Calculated properties

CaV2O6 [C2/m] by HSE06 => calculated minimum direct band gap 4.53 eV, calculated Eg (with SOC) 4.51 eV
Li10ZnP4S16 [P1] by r2SCAN => enthalpy of formation -1.01 eV atom⁻¹
Ba2RhAs [Amm2, #38] by r²SCAN+rVV10 => number of 4p electrons per arsenic atom in filled states 4.5, As 4p-band center vs. EF (occupied states) -2.76 eV
YPt10Bi [Pmmm] by r2SCAN => number of 4d electrons per yttrium atom in filled states 1.8, Y 4d-band center vs. EF (occupied states) -3.31 eV, number of 5d electrons per platinum atom in filled states 9.0, Pt 5d-band center vs. EF (occupied states) -3.42 eV, number of 6s electrons per bismuth atom in filled states 2.0, Bi 6s-band center vs. EF (occupied states) -11.16 eV
Ag2HgSiTeS3 [Cm, #8] by r²SCAN+rVV10 => second-order elastic constant C44 21.8 GPa, second-order elastic constant C55 16.3 GPa, second-order elastic constant C66 9.2 GPa, second-order elastic constant C15 0.5 GPa, second-order elastic constant C25 1.6 GPa, second-order elastic constant C35 0.8 GPa
TiTaCAs [P63mc, #186] by r2SCAN => lightness in the CIE L*a*b* color space 74, a* 3, yellowness (b*) 1, C* value in CIELAB color space 3
Sc6Ru5Cu [Immm, #71] by r2SCAN => ħω_p 5.26 eV, Fermi velocity vF (rms) 5.81 ×10⁵ m/s, ρλ 11.0 ×10⁻¹⁶ Ω m², minimum plasma energy ħω_p 5.23 eV, ωp,max 5.31 eV, product of bulk resistivity and mean free path (ρ0λ) along the optimal axis 10.7 ×10⁻¹⁶ Ω m²
Tl2Pb2NpO6 [C2/m, #12] by HSE06 => calculated minimum direct band gap 2.86 eV
Sc7CCl12 [R3, #146] by r2SCAN => Fermi-level density of states 0.28 per eV per atom
La4Mg3Ni [P4/mmm, #123] by r2SCAN => log-log slope of magnetic moment versus volume 1.87, incompressibility K 39.6 GPa
VOF [Ama2, #40] by r²SCAN+U shifted to the HSE06 gap => refractive index na at 589 nm 2.42, refractive index along the b axis at 589 nm 2.42, c-axis refractive index at 589 nm 2.32
Mg5MoRh6 [Immm, #71] by r2SCAN (remark: metallic, and in good metals electrons carry most of the heat) => bulk-to-shear modulus ratio 1.96, P-wave velocity VP 5.55 km s⁻¹, shear wave velocity 3.06 km s⁻¹, average acoustic velocity 3.41 km s⁻¹, Debye temperature 414 K, κL,min 1.1 W/m-K
YMg [Cmmm, #65] by r2SCAN => Fermi-level density of states 0.56 per eV per atom
Ac5Ru2O12 [C2/m, #12] by HSE06 => calculated minimum direct band gap 1.77 eV
Ta2RhPd6 [C2/m] by r2SCAN => nearest-neighbour bond length d(Ta–Pd) 2.66 Å, nearest-neighbour bond length d(Ta–Rh) 2.67 Å, first-neighbor distance r(Pd–Pd) 2.68 Å
Sc8MgNi2 [C2/m, #12] by r2SCAN => calculated band gap 0.00 eV